DFT results

palladium silicide (Pd2Si) in P-62m, vacancy-mediated La diffusion, Pd sublattice, paired with V_Pd, rich limits at the elemental references or the onset of spontaneous vacancy formation, other compounds not considered
functional: optB86b-vdW on r²SCAN geometries
remark: the same calculation in r2SCAN missed its lab check; the whole cell distorts, so it may depend on the cell's size; diffusion in real samples may be far faster
activation energy of diffusion with equilibrium vacancies (Pd-rich): 2.42 eV
activation energy of diffusion with equilibrium vacancies (Si-rich): 1.41 eV

Ti2AlC (titanium aluminum carbide) in P6_3/mmc, vacancy-mediated Ca diffusion, substituting for Al, as a complex with a vacant Al site
functional: DFT-r2SCAN
remark: this method missed its lab check; a structure wasn't relaxed in its final electronic state; diffusion in real samples may be far faster
activation energy of diffusion with equilibrium vacancies (against bulk Al): 3.88 eV

TaN in P-62m, Ti migration by the vacancy mechanism, on Ta's site, paired with a vacancy of Ta, rich limits set by the pure elements or spontaneous vacancies, ignoring other compounds
functional: DFT-r2SCAN
remark: this method missed its lab check; may not be converged with the cell's size; diffusion in real samples may be far faster
activation energy of diffusion with equilibrium vacancies (Ta-rich): 6.84 eV
activation energy of diffusion with equilibrium vacancies (N-rich): 4.14 eV

dinickel silicide (Ni2Si) in Pnma, vacancy-mediated Bi diffusion, solute Bi substituted for Ni plus an Ni vacancy as the starting pair, whose minimum-energy configuration has Bi on the Si site, b < a < c, rich conditions bounded by the pure elements or by vacancies forming spontaneously, ignoring competing phases
functional: RPBE on r²SCAN geometries
remark: the same calculation in r2SCAN missed its lab check; an upper bound; diffusion in real samples may be far faster
activation energy of diffusion with equilibrium vacancies (Ni-rich): 1.78 eV
activation energy of diffusion with equilibrium vacancies (Si-rich): 1.01 eV

tungsten carbide (WC) in P-6m2, vacancy-mediated Os diffusion, C sublattice, paired with V_C, rich limits at the elemental references or the onset of spontaneous vacancy formation, other compounds not considered
functional: optB86b-vdW on r²SCAN geometries
remark: the same calculation in r2SCAN missed its lab check; an upper bound; diffusion in real samples may be far faster
activation energy of diffusion with equilibrium vacancies (W-rich): 4.41 eV
activation energy of diffusion with equilibrium vacancies (C-rich): 4.90 eV

zirconium carbide (ZrC) in Fm-3m, vacancy-mediated Zn diffusion, Zr sublattice, paired with V_Zr, rich limits at the elemental references or the onset of spontaneous vacancy formation, other compounds not considered
functional: DFT-r2SCAN
remark: this method missed its lab check; a lower path may be missing; diffusion in real samples may be far faster
activation energy of diffusion with equilibrium vacancies (Zr-rich): 8.64 eV
activation energy of diffusion with equilibrium vacancies (C-rich): 7.49 eV

purple plague (AuAl2) in Fm-3m, vacancy-mediated Mo diffusion, Al sublattice, paired with V_Al, rich limits at the elemental references or the onset of spontaneous vacancy formation, other compounds not considered
functional: optB86b-vdW on r²SCAN geometries
remark: the same calculation in r2SCAN missed its lab check; may not be converged with the cell's size; a moment differs between the k-meshes; diffusion in real samples may be far faster
activation energy of diffusion with equilibrium vacancies (Au-rich): 2.19 eV
activation energy of diffusion with equilibrium vacancies (Al-rich): 2.85 eV

NbC in Fm-3m, In migration by the vacancy mechanism, on Nb's site, paired with a vacancy of Nb, rich limits set by the pure elements or spontaneous vacancies, ignoring other compounds
functional: optB86b-vdW on r²SCAN geometries
remark: the same calculation in r2SCAN missed its lab check; an upper bound; diffusion in real samples may be far faster
activation energy of diffusion with equilibrium vacancies (Nb-rich): 7.42 eV
activation energy of diffusion with equilibrium vacancies (C-rich): 7.29 eV